Computed values

- Ba-doped SrTiO$_3$ perovskite (3 Ba replacing Sr per 4 f.u.), lowest arrangement found, (001) film at -2% biaxial strain, space group P4mm, pseudocubic axes a ≤ b, single domain at 0 K and fixed strain: r²SCAN+rVV10 with PBEsol's Born charges and ε∞ (remark: this method missed its lab check; for one orientation of the dopants; the cell is polar, so this may be a frozen ferroelectric's response; omits the quantum motion that keeps real SrTiO3 non-polar) out-of-plane dielectric constant between fields of ±1 MV/cm 24.9, electric-field-induced polarisation at 1 MV/cm along the stiffer of the two film-normal directions 2.06 μC cm⁻², volumetric energy storage density (ESD) at 1 MV/cm across the film thickness in the stiffer bias polarity 0.99 J/cm³
- non-crystalline In-Ga oxide of metal composition In:Ga = 1:1, Ga atom (bonded to 4 O; to 5 O without the defect; 2.27 Å from the defect) at an O vacancy holding two H (charge +2; as one H on metal and a hydroxyl; the missing O was bonded to 1 In and 2 Ga; nearest metals In at 2.0 Å, Ga at 2.2 Å, Ga at 2.2 Å, Ga at 3.2 Å and In at 3.3 Å): HSE06 on r²SCAN geometries (remark: such values missed their lab check; a learned potential made the glass; the structure isn't a minimum in HSE06) nuclear quadrupole coupling constant C_Q of ⁷¹Ga 19.2 MHz
- one Pt atom on free-standing pristine monolayer 1T-HfS2: rev-vdW-DF2 on r²SCAN+rVV10 geometries (remark: not checked against measurements; may not be converged) through-sheet diffusion barrier from where the atom lands 2.15 eV
- F-terminated wurtzite ZnO(10$\bar{1}$0) with 11.9 F/nm², reaction Zn* + F* + CH3OH(g) → Zn(OCH3)* + HF(g) at a top Zn atom (originally bonded to 4 F and 1 O), surface area of 1.34 nm² per cell: HSE06-D3(BJ)//r²SCAN+rVV10 (remark: not checked against measurements; the surface is metastable, as it has a lower form) reaction energy of ligand uptake -0.06 eV
- bare GaAs (001) slab with a c(4×4)β surface reconstruction, neutral C atom on As's site, A = 1.28 nm² per surface cell: rev-vdW-DF2//r²SCAN+rVV10 (remark: r2SCAN+rVV10 missed its lab check; may include the trapping of the dopant's carrier) segregation energy from the eighth atomic layer to the top atomic layer (negative if favourable) 0.44 eV, segregation energy from the eighth atomic layer to the second atomic layer (a fourfold site next to two anions) (negative if favourable) 0.12 eV, segregation energy from the eighth atomic layer to the second atomic layer (a threefold site next to one anion) (negative if favourable) 0.29 eV, segregation energy from the eighth atomic layer to the fourth atomic layer (negative if favourable) -0.34 eV, segregation energy from the eighth atomic layer to the sixth atomic layer (negative if favourable) 0.06 eV
- 4-atom rhodium cluster on the bare (0001) face of β-Si$_3$N$_4$, unreacted with the surface: HSE06+D3(BJ)//r²SCAN+rVV10 (remark: the same calculation in r2SCAN+rVV10 missed its lab check; the program warned about an electronic state; the surface is metastable, as it has a lower form) energy of the heaped or upright form less the flat-lying form 1.24 eV
- Ti-substituted HfO$_2$ with the tetragonal P42/nmc structure and an Ti cation fraction of 6.25%, epitaxially strained to the (001) plane of the polar phase at -3% biaxial strain, in its own lowest-energy orientation, single Hf$_{30}$Ti$_2$O$_{64}$ SQS: GGA-PBEsol (remark: not checked against measurements; the tetragonal cell is distorted, and is tetragonal only on average) shortest axis of the pseudocubic unit cell 4.849 Å, second-longest pseudocubic lattice parameter 5.062 Å, longest pseudocubic lattice constant 5.272 Å
- interstitial O in amorphous In-Zn oxide (In:Zn = 1:1), at a site where it rests at charge 0 as a peroxide ion, with O bonded to Zn at 2.04 Å, In at 2.21 Å, Zn at 2.27 Å, and O bonded to Zn at 2.07 Å, In at 2.17 Å, Zn at 2.28 Å, Fermi level at the conduction band minimum, against ½O2: HSE06 (relaxed in HSE06) (remark: a learned potential made the glass; not checked against measurements, and a related check on crystals missed; one site in one model) energy required to form the defect in charge state 0 0.63 eV, energy required to form the defect in charge state -1 0.33 eV, energy required to form the defect in charge state -2 -0.37 eV
- SiH$_4$(ads) → SiH$_3$(ads) + H(ads) on Mo(110) at a Br precoverage of 6.2 nm⁻², in-plane cell area 1.12 nm²: rev-vdW-DF2 (remark: this method missed its lab check on clean surfaces' barriers; an adsorbed state may be short-lived; it may split as it lands) reaction barrier measured from the adsorbed reactant 0.07 eV
- α-cristobalite SiO$_2$ (101) with silanol number α$_{OH}$ = 4.9 nm⁻² (single silanols), Hf atom (in C7H19HfN2O; bonded to O and 2 N, and to 2 O of the surface) of the adsorbed product of the step O-Hf(NEtMe)3* + MeOH → O-Hf(NEtMe)2(OMe)* + HNEtMe (earlier: Hf(NEtMe)4 binds at O-H and loses NEtMe as HNEtMe), at a coverage of 0.61/nm²: HSE06 ΔSCF on r²SCAN+rVV10 geometries (remark: not checked against measurements; the product may have lower forms; less sure for a transition metal in a compound) Hf 4f7/2 binding energy shift relative to Hf bonded to 4 N in gas-phase Hf(NEtMe)4 0.95 eV
- fcc Cu(111)/Cu(111) interface with 7.5 × 10¹⁴ B atoms/cm² between the two sides, stacking from bottom to top, close-packed rows parallel, leads aligned: r²SCAN (remark: an idealized interface) net areal charge of the B from Bader (QTAIM) partitioning -1.8 e/nm²
- Si₂O≡Si• defect at the SiO$_2$/Si$_{0.75}$Ge$_{0.25}$(001) interface, Si$_{0.75}$Ge$_{0.25}$ pseudomorphic to Si, 0.7 Å into the Si0.75Ge0.25 from interface 2, total charge 0, reaction: Si-H + HF → Si-F + H2: r²SCAN+rVV10 + transition-state theory with a kT/h prefactor (remark: one path at one site in one model; an end point may not be fully relaxed; not checked against measurements) log10 k$_f$ (k$_f$ in s⁻¹, ZPE-corrected) at 125 °C -1.2, log10 k$_f$ (k$_f$ in s⁻¹, ZPE-corrected) at 400 °C 4.8
- Si-substituted Hf$_{0.5}$Zr$_{0.5}$O$_2$ with the tetragonal P42/nmc structure and an Si cation fraction of 6.25%, epitaxially strained to the (111) plane of the polar phase at -3% biaxial strain, in its own lowest-energy orientation, single Hf$_{15}$Zr$_{15}$Si$_2$O$_{64}$ SQS: r²SCAN+rVV10 (remark: the tetragonal cell is distorted, and is tetragonal only on average) density 7.986 g/cm³, effective polar optical phonon frequency 297 cm^-1
- purple gold (AuAl$_2$) in No. 225, (100) cleavage, fluorite, interlayer spacing at the cut 1.50 Å, complementary Al and Au terminations: r²SCAN cleavage stress σ at an opening of 1.05 Å (unrelaxed) 18.4 GPa, cleavage stress σ at an opening of 1.4 Å (unrelaxed) 15.0 GPa, cleavage stress σ at an opening of 1.9 Å (unrelaxed) 8.64 GPa, cleavage stress σ at an opening of 2.6 Å (unrelaxed) 3.46 GPa, cleavage stress σ at an opening of 3.6 Å (unrelaxed) 0.87 GPa
- diamond cubic silicon, substitutional H impurity, under the most favourable growth conditions for the dopant, Δμ_H = -0.71 eV and Δμ_Si = 0 eV relative to the elemental phases: r²SCAN with HSE06 band edges (remark: not checked against measurements) formation energy in the 0 charge state with the Fermi level at the valence band maximum 4.07 eV, formation energy in the -1 charge state with the Fermi level at the valence band maximum 4.98 eV, formation energy in the -2 charge state with the Fermi level at the valence band maximum 6.17 eV, defect formation energy at mid-gap 4.07 eV
- amorphous In-Ga-Zn oxide (In:Ga:Zn = 1:3:6), O atom (bonded to 2 Ga and 1 Zn; 3.92 Å from the defect) at interstitial H (charge +1; as a hydroxyl; nearest metals Zn at 2.4 Å, Ga at 2.4 Å, Ga at 2.5 Å, Ga at 2.5 Å and Zn at 2.6 Å): HSE06 on r²SCAN geometries (remark: such values missed their lab check; a learned potential made the glass; includes a lasting rearrangement of the glass) electric quadrupole coupling constant C_Q of the O-17 nucleus 5.30 MHz
- amorphous Ga-Zn oxide (Ga:Zn = 1:1), Zn atom (bonded to 4 O at 1.92 to 2.02 Å), defect-free, quenched sample 2: LAK on r²SCAN geometries (remark: such values missed their lab check; a learned potential made the glass) C_Q(⁶⁷Zn) -12.3 MHz
- monoclinic hafnium dioxide, interstitial Ta atom, total magnetization (μB): 0 for q = +3, 1 for q = +2: HISS (remark: the spin is unsure; a lower electronic state was found; such values missed their lab check) E$_{em}$^vert (e⁻ capture, initial q = +3) 1.54 eV, E$_{opt}$ (vertical), electron photoionization to the conduction band from charge +2 3.56 eV
- gaseous In(EtCp)Me, name: (ethylcyclopentadienyl)(methyl)indium: binary-encounter-Bethe (BEB) theory on Hartree-Fock orbitals with an ωB97M-V threshold (remark: not checked against measurements) total ionization cross section at an incident electron energy of 8 eV 0.333 Å², total ionization cross section at an incident electron energy of 10 eV 1.39 Å², total ionization cross section at an incident electron energy of 12 eV 2.70 Å², total ionization cross section at an incident electron energy of 15 eV 4.88 Å², total ionization cross section at an incident electron energy of 20 eV 9.75 Å², total ionization cross section at an incident electron energy of 30 eV 16.7 Å²
- the gas-phase dissociation CH2SiMe3⁻ → SiMe3 + CH2⁻, parent molecule: trimethylsilylmethyl radical: ωB97M-V//ωB97X-D3(BJ) (remark: not checked against measurements) reaction energy for dissociation at 0 K 4.65 eV
- elementary step CH$_2$CCH* + * → CHCCH* + H* on Ru(10$\bar{1}$1): r²SCAN+rVV10//rev-vdW-DF2 (remark: the same calculation in rev-vdW-DF2 missed its lab check) reaction barrier measured from the adsorbed reactant 0.37 eV
- H-covered GaN(0001)-2×2 with N adatoms, neutral Sc atom on Ga's site, 1.05 nm² cell: HSE06-D3(BJ)//r²SCAN+rVV10 (remark: r2SCAN+rVV10 missed its lab check) segregation energy from the fifth atomic layer to the top atomic layer (a covered site) (negative if favourable) 0.78 eV, segregation energy from the fifth atomic layer to the top atomic layer (a site that bears an adatom) (negative if favourable) -0.69 eV, energy change on moving the solute from the fifth to the third atomic layer (negative if favourable) -0.60 eV
- isolated system of one neutral lutetium atom and one neutral tungsten atom, state: lowest found, energy reference: free atoms: scalar-relativistic LDA (remark: not checked against measurements; lacks spin-orbit coupling, which matters here) interaction energy ΔE$_{int}$ at 1.1 Å 149.8 eV, interaction energy ΔE$_{int}$ at 1.2 Å 90.22 eV, interaction energy ΔE$_{int}$ at 1.3 Å 54.25 eV, interaction energy ΔE$_{int}$ at 1.4 Å 31.78 eV, interaction energy ΔE$_{int}$ at 1.5 Å 17.82 eV, interaction energy ΔE$_{int}$ at 1.6 Å 9.352 eV
- gaseous LaHEt2, name: diethylhydridolanthanum: ωB97M-V//ωB97X-D3(BJ) La 6s weight in the excess-electron MO of the relaxed anion 34 %, La 5d weight in the excess-electron MO of the relaxed anion 30 %, proportion of the added electron's orbital lying outside the occupied shells of the free atoms at the optimized anion geometry 30 %, root-mean-square radius of the excess electron's orbital at the optimized anion geometry 3.0 Å